Calculated properties

compound & symmetry & case & theory & remark & electron work function [eV] & lab value \\
\hline
tetragonal rutile vanadium dioxide (001) & - & 5.6 Å thick & PBEsol & - & 4.85 & VO2 (P21/c): work function = 4.81 eV \\
Mo-Sn compound Mo$_3$Sn & P6$_3$/mmc & (0001) facet, 9.3 Å thick & PW91 & - & 4.78 & - \\
tantalum monoboride (TaB) & - & (001)-oriented film, ca. 8 Å thick, outermost tantalum exchanged for tungsten & r²SCAN & - & 4.09 & - \\
FeB-type TiSi & Pnma & (100) surface, 9.7 Å film & PBE+D2 & - & 2.97 & - \\
Pt-Cu compound PtCu & - & (11$\bar{2}$0)-oriented film, approximately 10 Å thick, {110} in cubic notation & AM05 & - & 4.76 & - \\
antimony telluride (Sb$_2$Te$_3$) & - & As incorporated on the Te sublattice (6-fold site) in a sheet, biaxial strain ε$_∥$ = -2%, As doping level 16.7% & PBE & - & 4.92 & - \\
W-Mo compound W$_2$Mo & P$\bar{3}$m1 & (10$\bar{1}$0) facet, 7.7 Å thick & PBE & - & 4.37 & - \\
titanium vanadium nitride Ti$_2$VN$_3$ & I4/mmm & (001) facet, 12.5 Å thick & r²SCAN & - & 3.02 & - \\
Ag-Cu-Sn compound Ag$_2$CuSn & P2$_1$/m & (010) facet, 9.1 Å thick & PBE & - & 4.50 & - \\
La-Mg compound La$_3$Mg & - & (111)-oriented film, ca. 9 Å thick, outermost lanthanum exchanged for platinum & LDA & - & 4.26 & - \\
B20 RuGe (001) & - & 9.8 Å thick & PBE & - & 4.56 & - \\
TiSSe & - & two-dimensional (2D) nanosheet & PBE & doubtful & 5.38 & - \\